First-principles data

Pb$_7$S$_5$Se$_2$ [P-1], neutral v$_\text{Se}$ center, 28 atoms per supercell, pure elements as reference | DFT (r2SCAN) (remark: doubtful) | energy of formation: 2.4 eV
MgFe$_2$ [P6$_3$/mmc], neutral v$_\text{Fe}$ center (site 2 of 2), magnesium-rich, 36 atoms/cell | DFT (LDA) (remark: doubtful: it includes the strain energy of another functional's geometry) | energy of formation: 2.2 eV
CrTiHfN$_3$ [P3m1], neutral v$_\text{Ti}$ center, 24 atoms per supercell, pure elements as reference | MACE-MPA-0 (machine-learned potential) (remark: not the ground state) | energy of formation: 3.2 eV
Ba3Mn2WO9 [P-3m1], neutral Mn vacancy, 30-atom cell, from the pure elements | DFT (PBEsol) | energy of formation: 2.9 eV
Cd6SSeTe4 [P3m1, trigonal], neutral Se on the Te site (SeTe) (site 1 of 4), 36-atom supercell, elemental reference states | r²SCAN+D3(BJ)-ATM (remark: doubtful: it includes the strain energy of another functional's geometry) | energy of formation: -0.4 eV
Ca$_2$NbNi$_3$As$_4$ [P-4m2], neutral v$_\text{Ni}$ center (4-fold site), 30 atoms per supercell, pure elements as reference | DFT (r2SCAN) | energy of formation: 0.9 eV
Y8CoIn3 [P63mc], neutral Y-on-In antisite, 24-atom cell, from the pure elements | r²SCAN+rVV10 (remark: doubtful: it includes the strain energy of another functional's geometry) | energy of formation: 3.1 eV
CsAg$_3$Se$_2$ [C2/m], neutral v$_\text{Ag}$ center (next to 7 Ag and 3 Se), 36 atoms per supercell, pure elements as reference | MACE-MPA-0 (machine-learned potential) | energy of formation: 0.3 eV
BaRuRhP2 [I-4m2], neutral Ru vacancy, 25-atom cell, from the pure elements | r²SCAN+SOC (remark: doubtful: it includes the strain energy of another functional's geometry) | energy of formation: 2.1 eV
AuGaTe$_2$ [P1], neutral Au$_\text{Ga}$ center (next to 1 Au and 4 Te), 32 atoms per supercell, pure elements as reference | BLYP (remark: doubtful: it includes the strain energy of another functional's geometry) | energy of formation: 0.9 eV
Hf$_5$MoN$_6$ [P-6m2], neutral Hf$_\text{Mo}$ center, 48 atoms per supercell, pure elements as reference | DFT (r2SCAN) (remark: doubtful) | energy of formation: -4.8 eV
TiNb$_2$Sb [P4$_2$/mmc], neutral Ti$_\text{Nb}$ center, 32 atoms per supercell, pure elements as reference | hybrid DFT (HSE06) (remark: doubtful: it includes the strain energy of another functional's geometry) | energy of formation: 0.0 eV
ullmannite-type IrBiTe, neutral v$_\text{Ir}$ center, 48 atoms per supercell, pure elements as reference | DFT (r2SCAN) | energy of formation: 2.1 eV
AuSn$_3$ [C2], neutral v$_\text{Au}$ center (site 2 of 3), tin-rich, 32 atoms/cell | GAM (remark: doubtful: it includes the strain energy of another functional's geometry) | energy of formation: 0.5 eV
ScTiSnN [P6$_3$mc], neutral v$_\text{Ti}$ center, 32 atoms per supercell, pure elements as reference | DFT (LDA) (remark: doubtful: it includes the strain energy of another functional's geometry) | energy of formation: 2.9 eV
La$_2$Ir$_3$RhGe$_4$ [P-4m2], neutral v$_\text{Ge}$ center (site 1 of 3), 30 atoms per supercell, pure elements as reference | DFT (PBEsol) | energy of formation: 2.3 eV